Calculated properties

We ran HSE06//r²SCAN+rVV10 on an individual O atom on an uncovered InP(110) substrate (remark: the same calculation in r2SCAN+rVV10 missed its lab check on barriers) and found that its hopping diffusion barrier in the second easiest direction is 2.487 eV.